{"compound": "amorphous InGaZnO4 with a low mass density of 4.75 g cm⁻³", "system": "O atom (bonded to 1 In and 3 Zn; 3.55 Å from the defect) at interstitial H (charge -1; as H on metal; nearest metals Ga at 1.7 Å, Zn at 1.7 Å, Zn at 3.4 Å, In at 3.6 Å and Zn at 3.6 Å)", "method": "HSE06 on r²SCAN geometries", "remark": "such values missed their lab check; a learned potential made the glass; usually not the lowest form at this charge; the sign means little, as η is near 1", "quadrupole coupling C_Q of ¹⁷O [MHz]": -3.10}